Simulation summary

compound & symmetry & system & functional & remark & result \\
\hline
Ca2Nb2O7 & #12 & +2% biaxial strain in the (001) plane, other dimensions held & PBEsol & doubtful & hole mass (harmonic mean over directions) 2.147 m_e \\
litharge (PbO) & - & +2% uniaxial strain along [100] & r²SCAN+rVV10 & - & hole mass (harmonic mean over directions) 1.806 m_e; energy relative to the unstrained cell 0.044 meV/atom; uniaxial stress, positive in tension 0.043 GPa \\
AuS2Cl & #20 & - & SCAN+rVV10 & - & hole mass (harmonic mean over directions) 0.741 m_e \\
rhombohedral perovskite KNbO3 & - & +0.75% shear strain between [11-20] and [1-100] & r²SCAN & doubtful & hole mass (harmonic mean over directions) 1.611 m_e \\
MgZnAl4Se8 & #160 & - & r²SCAN & doubtful & hole mass (harmonic mean over directions) 0.777 m_e \\
C2H8ClN5O & #2 & -1.5% uniaxial strain along [001] & r²SCAN+D4 & - & hole mass (harmonic mean over directions) 3.983 m_e; energy relative to the unstrained cell 0.249 meV/atom; uniaxial stress, positive in tension -0.599 GPa \\
H2AlCl5 & P1 & - & r²SCAN+D3(BJ) & doubtful & hole mass (harmonic mean over directions) 4.656 m_e \\
Pb5HgS6 & #12 & +1.6% biaxial strain in the (001) plane, other dimensions held & r²SCAN & doubtful & hole mass (harmonic mean over directions) 0.509 m_e \\
CsAgC2 & #131 & - & PBEsol & - & hole mass (harmonic mean over directions) 1.199 m_e; median energy of the optical transitions 6.228 eV \\
HgZn2Te3 & #8 & Cm order & r²SCAN & - & hole mass (harmonic mean over directions) 0.153 m_e; energy relative to the Cc order 7.834 meV/atom \\
Mg2LaZnP3 & P63/mmc & - & v2-sregTM & - & hole mass (harmonic mean over directions) 0.284 m_e \\
wolframite InTaO4 & P2/c & +2% biaxial strain in the (010) plane & r²SCAN & doubtful & hole mass (harmonic mean over directions) 4.271 m_e \\
CO2 & #180 & - & r²SCAN & doubtful & hole mass (harmonic mean over directions) 1.736 m_e \\
TeAsI & #11 & +2.4% biaxial strain in the (100) plane & r²SCAN+D3(BJ) & - & hole mass (harmonic mean over directions) 0.619 m_e; energy relative to the unstrained cell 5.902 meV/atom; mean in-plane stress, positive in tension 1.162 GPa \\
C14H4Cl6N4 & #2 & - & HSE06+D3(BJ) & doubtful & hole mass (harmonic mean over directions) 3.477 m_e \\
C2N4O4S3 & C2/c & - & rVV10 & - & hole mass (harmonic mean over directions) 3.810 m_e \\
C2N2O6S2 & #15 & at 6 GPa & HSE12s & doubtful & hole mass (harmonic mean over directions) 4.806 m_e \\
Mg3Hg2Se5 & I-4m2 & +0.75% biaxial strain in the (001) plane & PBEsol & - & hole mass (harmonic mean over directions) 0.273 m_e; energy relative to the unstrained cell 0.351 meV/atom; mean in-plane stress, positive in tension 0.280 GPa \\
GaNbO4 & #12 & +1.5% biaxial strain in the (001) plane & r²SCAN & doubtful & hole mass (harmonic mean over directions) 2.600 m_e \\
NaLiZnTe2 & P3m1 & +1.5% biaxial strain in the (0001) plane & mTASK & - & hole mass (harmonic mean over directions) 0.575 m_e \\
BePbHgSe3 & Cm & - & PBEsol & - & hole mass (harmonic mean over directions) 0.671 m_e \\
Ar & #225 & at 4.5 GPa & r²SCAN+D3(BJ) & doubtful & hole mass (harmonic mean over directions) 1.535 m_e \\
ScInS2 & #160 & - & r²SCAN & - & hole mass (harmonic mean over directions) 0.314 m_e \\
TiSi3O8 & #10 & +1.5% biaxial strain in the (001) plane & r²SCAN & - & hole mass (harmonic mean over directions) 1.506 m_e; mean in-plane stress, positive in tension 7.675 GPa \\